compound & system & theory & remark & result \\
\hline
amorphous GaZnO_x (Ga/Zn = 1/1) & O vacancy (charge +1; the missing O was bonded to 1 Ga and 2 Zn; nearest metals Ga at 1.8 Å, Zn at 2.1 Å, Zn at 2.2 Å, Ga at 2.9 Å and Ga at 3.3 Å) & HSE06 on r2SCAN geometries & not checked against measurements; a learned potential made the glass; this form is never the stable one in HSE06 & standard deviation of the whole ESR pattern from In, Ga and H hyperfine splittings 45.2 mT; standard deviation of the whole ESR pattern from In, Ga and H hyperfine splittings (without the nucleus that adds most) 4.1 mT; participation ratio of the spin (as a share of a cell of about 160 atoms) 0.044 \\
Mo(110) with a terrace F density of 8.0 per nm² & etch step *MoO2F + *F → MoO2F2(g) (the Mo is an adatom, and takes F from the terrace), 1.12 nm² cell & r2SCAN+rVV10 & - & zero-point correction to the reaction energy (to the separated products) 0.02 eV \\
inward diffusion of O at the Rh(111) surface & the most weakly bound atom of an adsorbed layer of 10.6 O atoms/nm² (6 per cell), with the others left on the surface, from its most stable site on the surface to that up to 2.15 Å deep & BEEF-vdW on rescaled rev-vdW-DF2 geometries & not checked against measurements; the saddle leads to a state with a displaced host atom & overall barrier (without zero-point energy) 1.89 eV \\
CH3CH(CH3)NCHCNC(CH3)CH3 adsorbed on Ni(111) & - & rev-vdW-DF2 & this method missed its lab check & formation energy (against CH4(g), NH3(g) and H2(g)) 6.32 eV \\